DFT results

We ran SevenNet-0 (machine-learned potential) on RhTi [P4/mmm, #123] (+3.6% isotropic strain within the (001) plane) and found that its energy relative to the unstrained structure is 3.754 meV atom⁻¹ and its half-trace of the in-plane stress tensor (compression negative) is 0.722 GPa. We ran PET-OMat-S (machine-learned potential) on Sn$_2$Cu$_2$AgNi$_3$ [Cmmm, #65] ((100) biaxial strain, ε$_∥$ = +1.6%, ε$_⊥$ = 0) and found that its energy relative to the unstrained structure is 6.037 meV atom⁻¹ and its half-trace of the in-plane stress tensor (compression negative) is 4.006 GPa. When Be2C [Fm-3m] (+3% uniaxial strain along [110], other dimensions held) is calculated with CHGNet 0.3.0 (machine-learned potential), the energy relative to the unstrained structure is 3.778 meV atom⁻¹ and the uniaxial stress (tension positive) is 5.764 GPa. When Sn [P6$_3$/mmc, #194] (-0.8% isotropic strain within the (11-20) plane) is calculated with GFN1-xTB (tight binding), the energy relative to the unstrained structure is 1.180 meV atom⁻¹ and the half-trace of the in-plane stress tensor (compression negative) is -0.688 GPa. We ran r2SCAN+D3(BJ) on zinc-blende GaAs [F-43m] (+1.5% biaxial strain in the (110) plane) and found that its energy relative to the unstrained structure is 5.118 meV atom⁻¹ and its half-trace of the in-plane stress tensor (compression negative) is 2.412 GPa. When ZnHgS$_2$ [P3m1, #156] (-0.8% strain applied along the [0001] axis) is calculated with PW91, the energy relative to the unstrained structure is 0.396 meV atom⁻¹ and the uniaxial stress (tension positive) is -0.674 GPa. We ran DFT-PBEsol on NbSi7C8 [P3m1] (+3% biaxial strain in the (0001) plane, other dimensions held) and found that its energy relative to the unstrained structure is 32.17 meV atom⁻¹ and its half-trace of the in-plane stress tensor (compression negative) is 14.98 GPa. We ran PET-MAD-S 1.6 (machine-learned potential) on Sn$_2$CuAu [P-3m1, #164] (-2.4% isotropic strain within the (10-10) plane) and found that its energy relative to the unstrained structure is 8.695 meV atom⁻¹ and its half-trace of the in-plane stress tensor (compression negative) is -2.896 GPa. When CrInO$_3$ [R3c, #161] (-1% isotropic strain within the (11-20) plane) is calculated with PET-OMat-S (machine-learned potential), the energy relative to the unstrained structure is 1.905 meV atom⁻¹ and the half-trace of the in-plane stress tensor (compression negative) is -2.642 GPa. When GaIn$_3$N$_4$ [Pm, #6] (+0.8% strain applied along the [010] axis) is calculated with GFN1-xTB (tight binding), the energy relative to the unstrained structure is 0.304 meV atom⁻¹ and the uniaxial stress (tension positive) is 0.742 GPa. We ran MACE-MPA-0 (machine-learned potential) on Zr$_3$CN$_2$ [C2/m, #12] (applied [001]–[010] shear of +3.6%) and found that its energy relative to the unstrained structure is 8.056 meV atom⁻¹ and its τ is 5.704 GPa. When HT-clinoenstatite MgSiO$_3$ (-1.5% isotropic strain within the (001) plane) is calculated with rigid-ion Morse (force field), the energy relative to the unstrained structure is 2.504 meV atom⁻¹ and the half-trace of the in-plane stress tensor (compression negative) is -2.520 GPa. We ran DFT-r2SCAN on TiHfPb$_2$O$_6$ [Fm-3m, #225] (+0.75% isotropic strain within the (001) plane) and found that its energy relative to the unstrained structure is 1.571 meV atom⁻¹ and its half-trace of the in-plane stress tensor (compression negative) is 2.759 GPa. When ScInAl2O6 [R3] (+2% biaxial strain in the (11-20) plane) is calculated with DFT-PBEsol, the energy relative to the unstrained structure is 7.619 meV atom⁻¹ and the half-trace of the in-plane stress tensor (compression negative) is 5.962 GPa. When rock-salt PbSe [Fm-3m] (-0.8% biaxial strain in the (110) plane) is calculated with GFN1-xTB (tight binding), the energy relative to the unstrained structure is 1.842 meV atom⁻¹ and the half-trace of the in-plane stress tensor (compression negative) is -1.440 GPa. We ran PET-OMAD-S (machine-learned potential) on ZrTiN2 [P3m1] (+0.5% biaxial strain in the (0001) plane) and found that its energy relative to the unstrained structure is 0.639 meV atom⁻¹ and its half-trace of the in-plane stress tensor (compression negative) is 1.913 GPa. When LiNiLa$_2$Sb$_4$ [P-4m2, #115] (+2% isotropic strain within the (100) plane) is calculated with MACE-MPA-0 (machine-learned potential), the energy relative to the unstrained structure is 6.655 meV atom⁻¹ and the half-trace of the in-plane stress tensor (compression negative) is 2.039 GPa. We ran PET-OMAD-S (machine-learned potential) on SnNiAs$_2$ [R3m, #160] (+2% strain applied along the [11-20] axis) and found that its energy relative to the unstrained structure is 1.409 meV atom⁻¹ and its uniaxial stress (tension positive) is 1.012 GPa. We ran PET-OMat-S (machine-learned potential) on Pb$_6$SSe$_3$Te$_2$ [Pm, #6] (+3% strain applied along the [001] axis) and found that its energy relative to the unstrained structure is 2.036 meV atom⁻¹ and its uniaxial stress (tension positive) is 0.672 GPa. We ran SevenNet-l3i5 (machine-learned potential) on InGaCuO4 [R3m] (+2% uniaxial strain along [0001], other dimensions held) and found that its energy relative to the unstrained structure is 2.257 meV atom⁻¹ and its uniaxial stress (tension positive) is 2.953 GPa. When AgAu$_5$ [P2/m, #10] (+1.2% isotropic strain within the (001) plane) is calculated with DFT-PBE (remark: doubtful), the energy relative to the unstrained structure is 2.343 meV atom⁻¹. We ran DFT (LDA) on TaScO$_4$ [P2$_1$, #4] (+1.5% isotropic strain within the (100) plane) and found that its energy relative to the unstrained structure is 6.229 meV atom⁻¹ and its half-trace of the in-plane stress tensor (compression negative) is 6.216 GPa. When CaF2 [Fm-3m] (+1% biaxial strain in the (001) plane) is calculated with WC, the energy relative to the unstrained structure is 1.643 meV atom⁻¹ and the half-trace of the in-plane stress tensor (compression negative) is 1.899 GPa. We ran SevenNet-l3i5 (machine-learned potential) on GaIn$_4$P$_4$As [Cm, #8] ((001) biaxial strain, ε$_∥$ = +2%, ε$_⊥$ = 0) and found that its energy relative to the unstrained structure is 8.617 meV atom⁻¹ and its half-trace of the in-plane stress tensor (compression negative) is 2.535 GPa.